crystal; space group; case; theory; remark; result
HBr(ads) on bare monoclinic-phase HfO₂(001); -; coverage 0.95 per nm², reacted: split into Br (on Hf) and H (on O), 1 Br-H bond opened; RPBE-D3//r2SCAN+rVV10; "not checked against measurements; the surface is metastable, as it has a lower form"; adsorption energy of the reacted state relative to the gas-phase molecule (negative if exothermic) -2.52 eV
benzaldehyde adsorbed on bare Cu(111); -; coverage 1.14 per nm², intact; rev-vdW-DF2; -; min. d(O–Cu), adsorbate O to surface Cu 2.20 Å
the gas-phase dissociative ionization e⁻ + GeBr2I2 → GeBrI2⁺ + Br + 2 e⁻; -; -; B2GP-PLYP-D3(BJ)//ωB97X-D3(BJ); not checked against measurements; thermodynamic energy threshold E_thr at 0 K 10.65 eV
the reaction C2H2* → 2 CH* on Ru(0001); -; -; r2SCAN+rVV10//rev-vdW-DF2; the same calculation in rev-vdW-DF2 missed its lab check; "forward barrier E_a,fwd, referenced to the adsorbed reactant 0.82 eV; TS energy vs. gas-phase reactant -2.68 eV"
Mo(NH2)F2 adsorbed on Mo/N-terminated β-Mo2N(001); -; -; rev-vdW-DF2; this method missed its lab check; formation energy w.r.t. Mo(s) + HF(g) + NH₃(g) + H₂(g) -3.19 eV
gaseous Ir(hfac)(C2H4)⁻; -; doublet, anion of: (ethylene)(hexafluoroacetylacetonato)iridium; ωB97X-D3(BJ); -; zero-point energy correction 3.260 eV
2nd intermediate in Sc-N cleavage with HF₂⁻(aq) as the etching species and the Sc(OH)₂(H₂O)-NHSc(OH)₂(H₂O) cluster standing in for ScN; -; "3 further explicit waters, etchant at 1 mol/L, a path on which the metal first binds the new group; at this point: with the bond whole and a new group other than water on the metal"; ωB97M-V/SMD//B3LYP-D4; -; "Wiberg bond order between the central Sc and the leaving N 0.39; partial charge on the central Sc from IAO population analysis 1.39 e; IAO partial charge of the leaving nitrogen atom -1.04 e"
neutral Al atom interacting with a neutral Ni atom in vacuum; -; lowest potential curve found, separated-atom asymptote set to zero; scalar-relativistic PBE0; not checked against measurements; "interatomic potential energy U(r) at r = 0.5 Å 717.9 eV; interatomic potential energy U(r) at r = 0.6 Å 412.2 eV; interatomic potential energy U(r) at r = 0.7 Å 248.1 eV; interatomic potential energy U(r) at r = 0.8 Å 147.2 eV; interatomic potential energy U(r) at r = 0.9 Å 86.97 eV; interatomic potential energy U(r) at r = 1 Å 51.80 eV"
the gas-phase dissociative electron attachment e⁻ + Mo(NtBu)Me → MoMe + NtBu⁻; -; -; PBE0-D3(BJ)//ωB97X-D3(BJ); not checked against measurements; thermodynamic energy threshold E_thr at 0 K 3.81 eV
the gas-phase reaction cyclo[C(CHCH2)CHCHCHCHCH] → cyclo[C(CHCH)CHCHCHCHCH] + H; -; -; a collision-limit estimate on ωB97M(2)//PBE0-D3(BJ) with Lindemann falloff; not checked against measurements; log₁₀ k_ub (s⁻¹), upper bound at T = 300 °C and p(N₂) = 100 Pa -25.6
tungstenite (tungsten disulfide); P6₃/mmc, no. 194; interstitial Ti; DD-RSH-CAM; "a lower state may be missing; a less sure level; less sure for a partly filled d or f shell; a charge may not be stable; this method missed its lab check"; "(2+/1+) level relative to the valence band maximum 1.24 eV; (2+/1+) level's depth below the conduction band minimum 0.38 eV"
neutral Cl atom interacting with a neutral Hg atom in vacuum; -; different orbitals for different spins, lowest state found; scalar-relativistic Hartree-Fock; unlike r2SCAN's; "net number of unpaired electrons at 0.35 Å 1; net number of unpaired electrons at 0.4 Å 1"
HBr adsorbed on the Al-terminated Al₃Ta(110) surface; -; -; optB88-vdW//rev-vdW-DF2; the same calculation in rev-vdW-DF2 missed its lab check; energy of adsorption (negative = exothermic) -0.33 eV
molybdenum disilicide (MoSi₂); I4/mmm, no. 139; F substitutional on Si; RPBE; not checked against measurements; "relative formation energy of F (most stable site = 0) under extreme Mo-rich conditions, at which a native defect forms at no energy cost 0.00 eV; relative formation energy of F (most stable site = 0) under extreme Si-rich conditions, at which a native defect forms at no energy cost 3.29 eV; E_f − E_f,min for F sites at mid-range chemical potentials 0.00 eV"
clean Mo(110); -; reaction FC6H4NH2 → C6H5FN* + H* (by N-H scission), lateral cell area: 1.12 nm²; r2SCAN+rVV10; -; "transition-state Bader charge of the reacting Mo atom 0.26 e; transition-state Bader charge of the reacting N atom -1.17 e; transition-state Bader charge of the reacting H atom -0.01 e"
SnBr₄ (solid); -; molecular solid, P21/c, 4 f.u. per primitive cell; r2SCAN-D4//rev-vdW-DF2; the same calculation in rev-vdW-DF2 missed its lab check on differences between like compounds; "sublimation energy excluding zero-point and thermal contributions 56.2 kJ mol⁻¹; latent heat of sublimation at 298 K 51.3 kJ mol⁻¹; D4 dispersion contribution to the static sublimation energy 36.2 kJ mol⁻¹"
the aqueous cleavage of the Si-Si bond of Si(NH2)3-SiH3 (a cluster model of silicon-rich nitride) by HF; -; 3 further explicit waters, etchant at 1 mol/L, associative path; ωB97M-V/SMD//B3LYP-D4; "this method missed its lab check; the change with temperature is unreliable; probably overstates the barrier, as another protonated group would leave first"; "effective activation Gibbs energy at 80 °C (maximum rise above the lowest preceding minimum, reactants and off-path minima included) 61.7 kJ mol⁻¹; log10 of the reaction rate per bond in 1/s from the Eyring equation at 80 °C with 1 M etchant 3.7"
clean CoSi₂(111) surface with Si-Co-Si trilayer termination; -; reaction MoO2Cl2 → MoOCl2* + O*, at a gas pressure of 10 Pa, in a 1.10 nm² simulation cell; transition-state theory on optB88-vdW//r2SCAN+rVV10; "r2SCAN+rVV10 missed its lab check on sticking probabilities; a higher saddle may lie on the way; other bonds change too; the adsorbed molecule has a nearly broken bond; with estimated vibrations"; log10 k_fwd (k_fwd in s⁻¹, adsorbed reactant) at 250 °C 5.4
bare NiAl (110) substrate; -; "surface Ni atom (bonded to H, 6 Al and 4 Ni, and to B of the adsorbate; 0.1 Å below the adsorbate-free surface's top heavy atom) beside intact adsorbed BH3, adsorbed at a surface density of 1.08 × 10¹⁴ per cm²"; r2SCAN+rVV10; -; "Ni–H bond length 1.64 Å; Ni-Al bond length (min) 2.46 Å; maximum bond distance r_max(Ni–Al) 2.58 Å; minimum Ni–Ni bond length 2.74 Å; maximum bond distance r_max(Ni–Ni) 2.93 Å; surface–adsorbate Ni–B bond length 2.13 Å"
organosilicate glass (SiCOH) with one methyl group to each Si (modelled as Si22C22O33H66); -; reaction Si-CH3 + HCl → Si-Cl + CH4 of one molecule with one Si-CH3 bond, at one 1.85 Å bond picked for a low transition state, with the attacked Si bonded to 2 O and 2 C, and the leaving C to 3 H and 1 Si at angles of 111°, 111° and 113° to the bond, at the transition state; r2SCAN+rVV10; the glass is a bond-switching model; "wavenumber of the imaginary mode with the remaining glass immobilised 171 cm-1; r(Si_attacked–C_leaving) 2.24 Å; Si(attacked)–Cl(molecule) distance 2.74 Å; distance between the attacking molecule's chlorine and the transferring hydrogen 1.93 Å; C···H distance (leaving atom to transferred atom) 1.18 Å"
free-standing Hf₀.₅Zr₀.₅O₂ slab (parent phase: monoclinic P21/c, orientation: (-101), cation layers: 8); -; alternating Hf/Zr layers, 1 substitution(s) of 2 Cl for one O per 35 Å² cell on each side; LDA on r2SCAN+rVV10 geometries; not checked against measurements; "surface energy (mean of both faces, relative to the crystal and free HCl and H2O at 0 K) 0.6 J m⁻²; relative energy ΔE with the bulk m-phase (P21/c) and isolated HCl and H₂O at 0 K as reference states 171.7 meV per cation; energy of the exchange reaction between the bare film and HCl, evolving H₂O, per O replaced by 2 Cl (negative if exothermic) -2.077 eV; absolute vacuum-level difference between the two surfaces 0.00 eV"
initially clean Si(100)-p(2×2) with buckled dimers after adsorption of 10.2 Cl atoms per nm²; -; lateral cell area of 1.18 nm²; HSE06//r2SCAN+rVV10; "a rebuilt layer, which a real surface needn't reach; r2SCAN+rVV10 missed its lab check on level shifts"; "vacuum-referenced valence-band maximum (VBM) of the slab -6.69 eV; LUMO level of the slab relative to vacuum -4.64 eV"
single Ni atom on freestanding 1H-WS₂ monolayer with two adjacent S vacancies in the top S layer; -; -; RPBE on r2SCAN+rVV10 geometries; not checked against measurements; "top-to-bottom penetration barrier (E_b) from the as-landed adsorbed state 3.91 eV; crossing barrier from the lower face to the upper face, with the landed adatom as initial state 2.76 eV"
cobalt (Co); P6₃/mmc, no. 194; substitutional Ag on the Co site at a prismatic ⟨a⟩ edge dislocation, dislocation with 1/3⟨11-20⟩ Burgers vector on the (1-100) slip plane, line sense along [0001], supercell length 8.2 Å per defect along the line; r2SCAN on RPBE geometries; "this method missed its lab check in other metals; this method wrongly puts fcc cobalt below hcp"; E_b to the dislocation, positive if attractive 1.52 eV
gas-phase dissociation MgCl(NHtBu) → MgCl + NHtBu; -; -; ωB97M-V//ωB97X-D3(BJ); not checked against measurements; bond dissociation energy (BDE) at 0 K 3.35 eV
a stack of MoS2, MoS2 and WS2 (bottom to top) in AbA BcB AbA stacking; -; sites lettered from the bottom, anions in capitals, strained to a common lattice; rev-vdW-DF2 with spin-orbit coupling; not checked against measurements; "layer 2 character of the conduction-band minimum (bottom layer = 1) 41 %; layer 3 character of the conduction-band minimum (bottom layer = 1) 13 %"
tungsten carbide (WC); P-6m2, no. 187; Li substitutional on W, chemical-potential range limited by precipitation of the pure elements or by vacancies forming spontaneously, without other compounds as competing phases; PBEsol on r2SCAN geometries; not checked against measurements; "solution energy of Li under W-rich conditions, relative to bulk Li 4.43 eV; solution energy of Li under C-rich conditions, relative to bulk Li 3.93 eV"
the gas-phase reaction Ir(allyl)(CO)3 → Ir(allyl)(CO)2 + CO; -; -; r2SCAN-D4//PBE0-D3(BJ); not checked against measurements; bond strength as the dissociation enthalpy at T = 298 K 93.0 kJ mol⁻¹
ruthenium aluminide (RuAl); Pm-3m, no. 221; relaxed [111] tensile loading at a fixed hydrostatic pressure of 4 GPa, with the pressurized crystal as the stress and strain reference; r²SCAN; "run without spin, though a magnetic state lies lower at the highest stress; past the first instability in r2SCAN"; "lateral strain ε_lat parallel to [1-10] at 15% axial extension -3.7 %; lateral strain ε_lat parallel to [1-10] at 17.5% axial extension -4.3 %; lateral strain ε_lat parallel to [1-10] at 20% axial extension -5.0 %; lateral strain ε_lat parallel to [1-10] at 22.5% axial extension -5.6 %; lateral strain ε_lat parallel to [1-10] at 25% axial extension -6.2 %; lateral strain ε_lat parallel to [1-10] at 27.5% axial extension -6.7 %"
the reaction Al(CH3CH(CH2)CH3)3* + TiI4* → Al(CH3CH(CH2)CH3)3I* + TiI3* on Al-terminated Al3Ti(110); -; -; r2SCAN+rVV10//rev-vdW-DF2; "the same calculation in rev-vdW-DF2 missed its lab check; may include the slab's own magnetism"; ΔE‡ from the separately adsorbed reactants 0.29 eV
SH⁻ + TeCl fragmentation channel in DEA to gaseous TeCl(SH); -; -; r2SCAN-D4//ωB97X-D3(BJ); not checked against measurements; thermodynamic energy threshold E_thr at 0 K 0.02 eV
AlH2F adsorbed on Rh(111); -; -; rev-vdW-DF2; "this method missed its lab check; a bond is so stretched that an adsorbate may be little more than its pieces"; "energy of adsorption (negative = exothermic) -3.57 eV; reaction energy of formation from solid aluminum, gaseous HF and gaseous H₂ -4.01 eV"